Relaxed structures from a DFT study of a vacancy of Si next to interstitial H in SiC (P63mc)

They can include metastable forms and reference structures, such as a clean host or a free molecule. Learned potentials proposed many of the starting structures, and made any amorphous part.

A periodic cell (C80HSi79, charge -3), relaxed in HSE06:
160
Lattice="-6.1558 10.6622 0 7.6948 -2.6655 -10.0772 -12.3116 -5.3311 0" pbc="T T T"
C -6.15 -5.332 -8.186
C -3.077 -5.332 -8.19
C -7.695 -2.663 -8.192
C -4.618 -2.665 -8.189
C -1.541 -2.667 -8.188
C 1.54 -2.663 -8.192
C 4.621 -2.667 -8.19
C -6.157 0.001 -8.189
C -3.075 -0.003 -8.185
C -0.003 -0.005 -8.186
C 3.081 0.003 -8.189
C -10.768 2.665 -8.187
C -7.692 2.667 -8.188
C -4.617 2.665 -8.187
C -1.539 2.663 -8.19
C 1.537 2.663 -8.191
C -6.155 5.337 -8.187
C -3.078 5.33 -8.19
C 0 5.327 -8.191
C -9.24 0.004 -8.02
Si -4.615 -6.23 -7.558
Si -3.084 -3.557 -7.562
Si 0.001 -3.553 -7.557
Si -6.17 -3.546 -7.566
Si -7.739 -0.863 -7.582
Si -4.633 -0.882 -7.566
Si -1.54 -0.889 -7.557
Si 1.544 -0.884 -7.56
Si 4.619 -0.886 -7.561
Si -9.227 1.73 -7.568
Si -6.168 1.77 -7.565
Si -3.079 1.777 -7.561
Si 0.013 1.783 -7.566
Si 3.08 1.795 -7.568
Si -7.695 4.428 -7.565
Si -4.618 4.44 -7.56
Si -1.528 4.443 -7.562
Si 1.583 4.46 -7.571
Si -3.075 7.109 -7.56
Si 0.014 7.1 -7.564
C -7.696 -6.22 -5.666
C -6.155 -3.558 -5.663
C -3.08 -3.556 -5.666
C -9.233 -3.548 -5.667
C -4.613 -0.889 -5.662
C -1.539 -0.89 -5.663
C 1.54 -0.888 -5.669
C -12.306 1.773 -5.667
C -6.157 1.778 -5.658
C -3.08 1.778 -5.662
C -0.004 1.773 -5.667
C -10.776 4.445 -5.66
C -7.695 4.447 -5.668
C -4.619 4.445 -5.665
C -1.543 4.44 -5.669
C -6.154 7.113 -5.667
C -3.078 7.109 -5.67
C -10.8 -0.905 -5.645
C -7.67 -0.901 -5.648
C -9.233 1.809 -5.642
Si -9.234 0 -5.089
Si -9.235 -5.323 -5.038
Si -6.16 -5.332 -5.035
Si -7.692 -2.659 -5.036
Si -4.62 -2.667 -5.042
Si -1.54 -2.668 -5.04
Si -6.159 -0.004 -5.037
Si -3.078 0 -5.039
Si 0.003 0.001 -5.041
Si -13.846 2.66 -5.037
Si -10.767 2.666 -5.032
Si -7.7 2.67 -5.033
Si -4.622 2.669 -5.035
Si -1.537 2.667 -5.039
Si 1.535 2.669 -5.036
Si -9.235 5.328 -5.04
Si -6.161 5.334 -5.037
Si -3.076 5.333 -5.036
Si 0.001 5.324 -5.034
Si -4.613 7.998 -5.02
C -9.24 -5.324 -3.168
C -4.619 -2.667 -3.151
C -9.233 0 -3.164
C -0.001 0.001 -3.161
C -13.849 2.658 -3.168
C -1.539 2.667 -3.15
C -6.166 5.334 -3.168
C -3.07 5.335 -3.168
C -7.7 7.996 -3.161
C -4.613 7.995 -3.152
C -10.773 -2.67 -3.145
C -7.694 -2.67 -3.144
C -12.314 0.001 -3.144
C -6.15 0.005 -3.143
C -3.077 0.002 -3.149
C -10.779 2.668 -3.142
C -7.689 2.669 -3.143
C -4.614 2.674 -3.145
C -12.319 5.328 -3.145
C -9.238 5.33 -3.15
Si -10.768 -4.451 -2.516
Si -7.709 -4.45 -2.502
Si -12.31 -1.775 -2.517
Si -9.234 -1.775 -2.524
Si -6.159 -1.775 -2.518
Si -3.076 -1.78 -2.518
Si -13.859 0.896 -2.515
Si -10.771 0.886 -2.523
Si -7.7 0.888 -2.524
Si -4.614 0.898 -2.514
Si -1.531 0.889 -2.517
Si -12.328 3.546 -2.501
Si -9.234 3.55 -2.516
Si -15.381 3.559 -2.468
Si -6.153 3.569 -2.501
Si -3.076 3.573 -2.503
Si -10.779 6.214 -2.516
Si -7.689 6.219 -2.519
Si -4.617 6.211 -2.468
Si -6.145 8.878 -2.522
C -15.236 3.651 -0.697
C -4.625 6.04 -0.698
C -6.225 8.92 -0.658
C -10.767 -4.444 -0.625
C -12.305 -1.778 -0.622
C -9.234 -1.777 -0.625
C -6.149 -1.764 -0.623
C -13.851 0.891 -0.627
C -10.77 0.885 -0.624
C -7.702 0.875 -0.625
C -4.61 0.893 -0.621
C -1.53 0.885 -0.623
C -12.281 3.544 -0.612
C -9.224 3.548 -0.622
C -6.177 3.525 -0.613
C -3.049 3.537 -0.615
C -10.772 6.217 -0.622
C -7.696 6.213 -0.628
C -13.839 6.258 -0.612
C -9.241 8.882 -0.625
H -5.329 8.395 -0.285
Si -10.77 -2.677 -0.006
Si -7.687 -2.656 -0.001
Si -12.327 0.008 -0.008
Si -9.239 -0.007 -0.004
Si -6.15 0.007 -0.005
Si -3.07 -0.001 -0.004
Si -13.898 2.691 -0.021
Si -10.766 2.666 -0.002
Si -7.693 2.653 -0.001
Si -4.609 2.682 -0.006
Si -1.534 2.658 -0.002
Si -18.455 5.32 -0.001
Si -15.377 5.284 -0.018
Si -12.322 5.324 -0.006
Si -9.224 5.33 -0.006
Si -6.11 5.344 -0.02
Si -3.122 5.362 -0.022
Si -10.773 7.996 -0.004
Si -7.687 7.99 -0.003
